DFT results

At the r2SCAN+rVV10 level, the Wulff shape of α-PbO2-type (Pbcn) TiO2 (with water at a chemical potential of -1.5 eV from a free molecule's energy at 0 K, built from the faces (001), (100), (110)) (remark: not checked against measurements) shows a percentage of surface area on (110) facets of 68 %, a percentage of surface area on (001) facets of 30 % and a percentage of surface area on (100) facets of 2 %.